DFT results

Formula; Symmetry; Functional; Remark; Bulk modulus [GPa]
cubic Ir₇Ta; Fm3̄m; BEEF-vdW; -; 317
tetragonal GaNi₂Ti₃; P4/mmm; DFT-PBEsol; -; 149
orthorhombic MgZr₃; Pmmm; DFT-PBEsol; -; 77
hexagonal TiCaB₄; P6/mmm; DFT-HSE06; -; 183
Sn5S3Te2; C2/m; DFT-PBEsol; -; 51
orthorhombic ZnPtLa₂; Amm2; DFT-HSE06; -; 50
monoclinic TaSc₂C₂; C2/c; MACE-MPA-0 (machine-learned potential); -; 143
VGeP; P4/nmm; DFT-PBEsol; -; 161
PdAu7; Fm-3m; DFT-HSE06; -; 148
orthorhombic ZnV₅; Cmmm; DFT-PBEsol; -; 180
orthorhombic PtTa₅; Cmmm; DFT-PBEsol; -; 229
tetragonal AuGaSr₂N; P4/mmm; DFT-PBEsol; -; 58
hexagonal Ca₃Na₃AsSb₂; P6̄2m; DFT-PBEsol; -; 36
orthorhombic ZnCd₂Mg₂Se₅; Imm2; DFT-PBEsol; -; 52
trigonal RhNa₂O₂F; P3̄m1; PET-OMat-S (machine-learned potential); -; 93
cubic ZnNiRhSc; F4̄3m; DFT-HSE06; -; 147
cubic calcium scandium oxide; Fd3̄m; DFT-PBEsol; -; 144
CuGaSeS; Cc; DFT-PBEsol; -; 78
hexagonal PtMg₃Si₃Ge₂; P6̄2m; PET-OMAD-S (machine-learned potential); -; 81
tetragonal Al₃AgSb₂Te₂; P4̄m2; DFT-PBEsol; -; 52
monoclinic Cu₆Ag₂PtIr; Pm; DFT-PBEsol; -; 182
La2NiO2; I4/mmm; DFT-HSE06; doubtful: the cell is unstable against strain in DFT; 99
tetragonal HfSc₂In; P4/mmm; PET-MAD-S 1.6 (machine-learned potential); doubtful: it relaxed to a cell whose proportions differ from the given one's by over 8%; 63
monoclinic SnHfSi₂CGe₃; Cm; DFT-PBEsol; -; 80